Task: estimate the r2SCAN result for cubic cobalt nitride Co8N (Fm-3m, No. 225).
Answer: lattice mismatch strain with hexagonal BN(0001) for the best simple match that retains symmetry 1.4 %